Computed values

| Compound | Symmetry | Case | Theory | Remark | Result |
|---|---|---|---|---|---|
| Ru(0001)-(2×2)-O (hcp hollow, 1/4 ML) | - | band of the umbrella of CH3 bonded to Pt (the higher in wavenumber of 2 such; one mode per cell) at the reacting site after the step Pt(MeCp)Me3 → C9H15Pt* + H* (Pt(MeCp)Me3 dissociates at a C-H bond of the ring's methyl), in-plane cell area of 1.0 nm² | rev-vdW-DF2 | not checked against measurements; the product may have lower forms | IR intensity per cell from the dynamic dipole normal to the surface 31 km/mol |
| amorphous InZnO_x (In/Zn = 1/5) | - | O atom (bonded to 4 Zn; 3.32 Å from the defect) at an O vacancy holding one H (charge +1; as H on metal; the missing O was bonded to 4 Zn; nearest metals Zn at 1.9 Å, Zn at 1.9 Å, Zn at 2.1 Å, Zn at 2.6 Å and Zn at 3.2 Å) | HSE06 on r2SCAN geometries | such values missed their lab check; a learned potential made the glass | C_Q (e²qQ/h) of ¹⁷O -2.62 MHz |
| amorphous In-Ga oxide (In:Ga = 1:5) | - | O atom (bonded to 3 Ga; 3.98 Å from the defect) at interstitial H (charge -1; as a hydroxyl; nearest metals Ga at 2.5 Å, Ga at 2.5 Å, Ga at 2.6 Å, Ga at 2.6 Å and Ga at 3.0 Å) | LAK on r2SCAN geometries | such values missed their lab check; a learned potential made the glass; metals trap two of the electrons, and in HSE06 such forms are almost never as stable as charge +1 | C_Q (e²qQ/h) of ¹⁷O 3.94 MHz |
| SnS2 | P-3m1 | 1T polytype, in tension along [10-10], other stresses relaxed | r2SCAN+rVV10 | on a k-mesh that may miss the band edges | theoretical bandgap under a tensile strain of 12.5% 0.91 eV |
| SiH(CH3)3* → Si(CH3)3* + H* on Mo(110) precovered with 10.7 F/nm² | - | in-plane cell area 1.12 nm² | harmonic transition-state theory on optB88-vdW//rev-vdW-DF2 | the same calculation in rev-vdW-DF2 missed its lab check on clean surfaces' barriers; the layer rearranges into a higher form than its reference, and a lower one may exist; the layer has a lower arrangement that the search missed; may be too fast, as any rise to the separated fragments isn't counted | decadic logarithm of the forward rate coefficient in s⁻¹ at 200 °C 9.5; decadic logarithm of the forward rate coefficient in s⁻¹ at 300 °C 9.9; decadic logarithm of the forward rate coefficient in s⁻¹ at 400 °C 10.2 |
| OH-terminated anatase TiO2(001) with 4.7 terminal OH groups per nm² | - | reaction O-Ti(NMe2)3* → O-Ti(NMe2)(NMeCH2)* + HNMe2 (hydrogen transfer between ligands; following O-H* + Ti(NMe2)4 → O-Ti(NMe2)3* + HNMe2; the grafted Ti is bonded to one O of the surface), A = 1.28 nm² per surface cell | r2SCAN+rVV10 | the starting surface has a lower form | Bader charge of the reacting Ti atom at the transition state 2.03 e; Bader charge of the reacting N atom at the transition state -1.20 e; Bader charge of the reacting C atom at the transition state 0.07 e; Bader charge of the reacting H atom at the transition state 0.33 e |
| gaseous BMe3(NH3) | - | name: amminetrimethylboron | binary-encounter-Bethe (BEB) theory on G0W0 levels//ωB97X-D3(BJ) | not checked against measurements | peak position of the electron-impact ionization cross section 70 eV |
| amorphous In-Ga-Zn oxide (In:Ga:Zn = 1:4:1) | - | O atom (bonded to 1 In and 2 Ga at 1.82 to 2.15 Å), defect-free, quenched sample 3 | r2SCAN with semicore states | such values missed their lab check; a learned potential made the glass | C_Q (e²qQ/h) of ¹⁷O 4.71 MHz |
| reaction cyclo[C(CH3)(NCH3)N(CH3)Si]* → SiN(C(CH3)(NCH3))(CH3)* on Ni(111) | - | - | RPBE//rev-vdW-DF2 | not checked against measurements; a bond is so stretched that an adsorbate may be little more than its pieces | surface reaction energy ΔE, each adsorbate in its own cell -1.08 eV |
| otherwise bare Ge(001)-(2×1) | - | reaction SiH2Cl* → SiHCl* + H* (decomposition of an adsorbed fragment; the group's H moves to a surface Ge atom that is bonded to its site, and its Si atom bonds to a surface Ge atom that is bonded to its site) at neighbouring atoms of two dimers in one row (Ge-SiH2Cl and Ge-Cl), A = 2.56 nm² per surface cell | r2SCAN+rVV10 | the reference surface relaxed to a lower form | ΔZPE‡ -0.07 eV |
| gas-phase silylation Rh(Me-amd)(CO)2 + Si2H6 → Rh(SiH3)(CO)2 + SiH3N(C(CH3)(NCH3))(CH3) | - | Me-amd: N,N'-dimethylacetamidinate | PW6B95-D3(BJ)//ωB97X-D3(BJ) | not checked against measurements | relative enthalpy ΔH of the singlet TS in step 1 of 2 at 298 K (separated reactants as zero) 38.5 kJ mol⁻¹ |
| Si_Hf–V_O complex at the 180° (010) domain wall in orthorhombic Pca2_1 HfO2 | - | X2^- mode keeps its sign across the DW, polar layers unshifted, q = 0, pair at (0, 0, 0) and (0.25, -0.25, 0.25) in the nonpolar reference cell, O_3c site, 1 pair/53 Å² of DW | LDA on r2SCAN+rVV10 geometries | not checked against measurements; the defect partly reverses its neighbours; the wall slides freely from some places | energy of attraction between the defect and the domain wall (negative if they repel) 0.890 eV |
| non-crystalline Al2O3 layer over a non-crystalline SiO2 underlayer | - | O vacancy with added 2 H (charge 0; 2.2 Å into the amorphous Al2O3 from the interface; nearest its centre are H at 1.2 Å, Al at 1.7 Å and O at 1.8 Å) in a stack | PBEsol on HSE06 geometries | atoms' shifts narrowly missed their lab check; one small model of the interface | initial-state Al 2p binding energy shift due to the defect, for a single atom 3.0 Å from the defect centre 0.10 eV; initial-state O 1s binding energy shift due to the defect, for a single atom 3.0 Å from the defect centre -0.03 eV; initial-state O 1s binding energy shift due to the defect, for a single atom 3.3 Å from the defect centre 0.26 eV; initial-state Si 2p binding energy shift due to the defect, for a single atom 3.3 Å from the defect centre 0.29 eV; initial-state O 1s core-level shift (CLS) in binding energy due to the defect for a single atom at 3.4 Å from its centre (lower in value of 2 inequivalent sites there) -0.67 eV; initial-state contribution to the defect-induced O 1s binding-energy shift ΔEB of an individual atom 3.4 Å from the defect center (algebraically higher of 2 distinct shifts at that distance) 0.26 eV |
| platinum | Fm-3m | freestanding 0.68 nm thick membrane with (111) surface orientation, made, 3 atomic layers thick, top surface covered by an ordered nitrogen overlayer at 7.5 atoms nm⁻², T = 300 K, current ∥ [10-1] | GGA-PBEsol | not checked against measurements; the adsorbed layer is unstable against desorbing as molecules | conductance per unit width in the ballistic limit (Fermi energy shifted by -0.2 eV) 10.3 G₀/nm; conductance per unit width in the ballistic limit (Fermi energy shifted by -0.1 eV) 9.99 G₀/nm; conductance per unit width in the ballistic limit (Fermi energy shifted by +0.1 eV) 7.79 G₀/nm; conductance per unit width in the ballistic limit (Fermi energy shifted by +0.2 eV) 7.52 G₀/nm |
| amorphous GeO2 | - | reaction Ge-O + CH3OH → Ge-OCH3 + H-O of one molecule with one Ge-O bond, at one 1.77 Å bond picked for a low product, with the attacked Ge bonded to 4 O, and the leaving O to 2 Ge at an angle of 111° to the bond | rev-vdW-DF2 on r2SCAN+rVV10 geometries | barely checked against measurements; a learned potential made the glass; other bonds change too; probably about 0.2 eV too low, to judge by coupled cluster on molecules; the attacked bond doesn't fully break | transition-state energy relative to the gas-phase molecule and pristine glass -0.02 eV; energy barrier relative to the most stable pre-reaction complex at the bond 0.87 eV |
| OsAl | Pm-3m | Br trapped at a vacancy of Al | r²SCAN | not checked against measurements; the small cell strains the interstitial, raising its energy; the lone vacancy reconstructs, with one Os atom moved from its own site to a site of Al | log₁₀ cv for 50% Br trapping at 100 °C (cv in vacancies per host atom) -79.6; log₁₀ cv for 50% Br trapping at 400 °C (cv in vacancies per host atom) -44.1; log₁₀ cv for 50% Br trapping at 800 °C (cv in vacancies per host atom) -27.6 |